Calculated properties

1. bare, unpassivated (0001) surface of the α polymorph of Al2O3, surface Al atom (bonded to 3 O, and to Cl of the adsorbate; 0.5 Å above the adsorbate-free surface's top heavy atom) beside reacted Si2Cl6 (split into Cl5Si2 (on Al and O) and Cl (on Al)), adsorbate coverage of 0.73 per nm²: r²SCAN+rVV10 (remark: other products may be lower) shortest bond length Al-O 1.70 Å, longest bond length Al-O 1.85 Å, bond length Al-Cl (to the adsorbate) 2.17 Å